Calculated properties

formula & case & functional & remark & QCC C_Q for Zn-67 [MHz] \\
\hline
amorphous InGaZnO4 of low density (4.75 g/cm³) & Zn atom (bonded to 4 O; 3.75 Å from the defect) at an O vacancy (charge 0; the missing O was bonded to 2 Ga and 1 Zn; nearest metals Ga at 2.1 Å, Ga at 2.4 Å, Zn at 2.6 Å, In at 3.6 Å and In at 3.6 Å) & LAK on r2SCAN geometries & such values missed their lab check; a learned potential made the glass & 27.1 \\